Computed values

YCuMnGe2 in I-4m2, +1.5% uniaxial strain along [110], other dimensions held by r2SCAN (remark: without LO-TO splitting) => top optical phonon 255 cm⁻¹
hafnium tantalum nitride (Hf3TaN) in Pm-3m by PBEsol (remark: without LO-TO splitting) => top optical phonon 545 cm⁻¹
Ag2CaSnS4 in I-42m by SevenNet-0+D3(BJ) (machine-learned potential) (remark: doubtful: it relaxed to a cell whose proportions differ from the given one's by over 8%; without LO-TO splitting) => top optical phonon 325 cm⁻¹
potassium palladium selenide (K2PdSe2) in Immm by PBEsol (remark: without LO-TO splitting) => top optical phonon 236 cm⁻¹